Calculated properties

* SrPtSnSiGe in P4mm, #99, 1 + 1 superlattice: HSE06 mean atomic volume 21.5 A^3/atom